Q: What does a mean-field microkinetic model on optB88-vdW//rev-vdW-DF2 (worse than guessing on published processes) give for thermal ALD of Pt from Pt(MeCp)(CH3)3 and H2O2 (precursor first) on Pt(111) (doses: 10 Pa for 2 s then 100 Pa for 10 s, with 5 s purges) (remark: this model missed its lab check; the model has no sink for the precursor's carbon, so any that stays limits growth; saturation is unsure, as dense layers rebuild the surface; self-limited growth)?
A: The net per-cycle Pt growth at 200 °C is 2.2 atoms/nm², the net per-cycle Pt growth at 300 °C is 3.9 atoms/nm² and the net per-cycle Pt growth at 400 °C is 3.4 atoms/nm².